First-principles data

* chalcopyrite GaCuSe2: HSE calculated band gap Eg 1.34 eV; vs experiment: band gap = 1.68 eV (chalcopyrite)
* V2Lu2O7 (C2/m, #12): HSE calculated smallest direct gap 1.39 eV
* CeMo2Si2C (P4/mmm): GGA-PBEsol net spin moment 0.00 Bohr magnetons per atom
* α-MoMnO4: a learned potential, on slabs that it relaxed and DFT didn't average surface energy of the equilibrium crystal shape from slabs relaxed with a machine-learned potential rather than DFT 0.40 J/m^2, fractional contribution of the dominant facet family to the Wulff surface area, using MLFF-relaxed rather than DFT-relaxed slabs 69 %, Wulff shape flatness (MLIP-relaxed slabs, no DFT relaxation) 1.03, Wulff shape elongation (MLIP-relaxed slabs, no DFT relaxation) 1.49, sphericity Ψ of the Wulff construction from slabs optimized with a machine-learned interatomic potential and not with DFT 0.81
* Sn8AlPb24Te32 (Cm, #8), spin-paired calculation: r²SCAN+rVV10 enthalpy of formation -0.40 eV/atom
* OsRuV2 (Fm-3m, #225): r²SCAN net spin moment 0.39 Bohr magnetons per atom
* Zn2CdMgSe4 (I-4, #82): r²SCAN+rVV10 minimum eigenvalue of the hole effective-mass tensor 0.81 m_e, maximum eigenvalue of the hole effective-mass tensor 0.84 m_e, splitting between the spin-up and spin-down valence band maxima 0.00 eV, splitting between the top two valence bands at the VBM 0.00 eV
* VMgO3 (Cmcm, #63), neutral vacant vanadium site: r²SCAN+U total magnetic moment change ΔM upon vacancy formation 1 μ_B